{"compound": "orthorhombic LiNSr", "space_group": "No. 62", "method": "r²SCAN+rVV10", "computed band gap Eg [eV]": 1.1}
{"compound": "orthorhombic CsPSr", "space_group": "No. 62", "method": "the study of doping limits (r²SCAN, against HSE06's band edges)", "p-type doping limit above the VBM [eV]": 0.39, "upper limit of the Fermi level under n-type doping, measured down from the CBM [eV]": 0.26, "doping limit (lesser of n-type and p-type) [eV]": 0.26}
{"compound": "monoclinic InGaO3", "space_group": "C2/m", "method": "r2SCAN", "electronic contribution to the dielectric constant from r2SCAN": 3.87}
{"compound": "trigonal CO2Zr6", "space_group": "No. 162", "system": "(11-21)-oriented surface", "method": "r2SCAN", "surface energy γ [J/m2]": 1.7}
{"compound": "ThCr2Si2-type Pd2Sb2Sr", "system": "(105)-oriented surface", "method": "r2SCAN", "electron work function [eV]": 3.5}
{"compound": "rhombohedral Au7Ba12Ca", "space_group": "No. 148", "system": "(11-20)-oriented surface", "method": "r2SCAN", "electron work function [eV]": 2.3}
{"compound": "monoclinic B16CoW15", "space_group": "No. 5", "method": "r2SCAN", "net magnetization [μ_B/atom]": 0.0}
{"compound": "Mg2Ni3Si", "space_group": "R-3m", "system": "(12-32) surface, no spin", "method": "r2SCAN", "surface energy γ [J/m2]": 2.0}